Formula, Case, Functional, Remark, Bulk energy of the parent phase with respect to monoclinic P21/c bulk [meV per cation]
"substrate-free HfO2 film 5 cation layers thick, cut parallel to the (101) plane of the tetragonal P42/nmc crystal", "top and bottom surfaces each with 2 H2O added per 45 Å², Miller indices of the 3.6 × 3.6 × 5.2 Å cell", LDA on r2SCAN+rVV10 geometries, not checked against measurements, 114.6
polar o-phase (Pca21) ZrO2 (101) film with 7 layers of metal ions and vacuum on both sides, "c as the polar axis, unpassivated", r2SCAN+rVV10, not checked against measurements, 34.8